At the r2SCAN+rVV10 level, the reaction BH3(g) → BH2* + H* (dissociative adsorption) at the two atoms of one dimer (bare Si and bare Si) on Si$_{0.25}$Ge$_{0.75}$ (001) 2x1, clean, fully strained to Si, in-plane strain −3.0% (A = 2.36 nm² per surface cell) (remark: one random arrangement of the alloy) shows a product-state bond length of the newly formed B–Si bond of 1.94 angstrom and a product-state bond length of the newly formed H–Si bond of 1.50 angstrom.